First-principles data

Crystal; Case; Theory; net magnetic moment μ [μB/atom]
ordered CoGa0.5Al0.5; (110)-oriented film, roughly 8 Å in thickness, outermost Al sites occupied by Mn; DFT (PBEsol); 0.47